DFT results

We ran SevenNet-l3i5 (machine-learned potential) on Lu4Co2NiZn (space group R-3m) and found that its ΔEf is -0.35 eV per atom.
We ran r²SCAN+rVV10 on Pb4S3Se (space group Amm2) and found that its average volume per atom is 26.6 Å3/atom.
When Cu2AlBO4 (space group I-4) is calculated with RPA@r²SCAN, the ΔEf is -1.97 eV per atom.
We ran r²SCAN+SOC on Zr3NbMg2C2 (space group P-3m1) (P3m1 order with 0% unlike pairs) and found that its electronic DOS in a window of about ±0.4 eV centered on the Fermi energy is 0.641 states/eV per atom and its energy relative to the P3m1 ordering with 17% unlike pairs is 0.614 meV per atom.
When WNi2 (space group C2/m) is calculated with HISS, the average volume per atom is 12.0 Å3/atom.
We ran hybrid DFT (HSE06) on AlGa4NP4 (space group R3m) (-4.5% isotropic strain within the (0001) plane) and found that its calculated electronic band gap is 0.59 eV.
When Sn4S6SeTe (space group R3m) is calculated with DFT (r2SCAN), the electron effective mass is 0.39 m0.
When WMoCr2C2 (space group Pm) is calculated with hybrid DFT (HSE06), the lowest optical-branch frequency at the BZ center (negative for an imaginary mode) is 150.1 cm⁻¹.
We ran GW (G₀W₀@r²SCAN) on Cd5ZnSSe5 (space group P3m1) (-2% isotropic strain within the (0001) plane) and found that its calculated Eg^dir is 1.519 eV.
When Mg2PbHg4Se7 (space group R3m) (at 4 GPa) is calculated with hybrid DFT (HSE06), the calculated Eg^dir is 0.814 eV.
We ran hybrid DFT (HSE06) on Al2SSe2 (space group I41md) and found that its calculated electronic band gap is 3.61 eV.
When pseudobrookite MgTi2O5 (+1.6% isotropic strain within the (010) plane) is calculated with DFT (r2SCAN) (remark: doubtful), the hole effective mass (harmonic mean over directions) is 1.159 m0.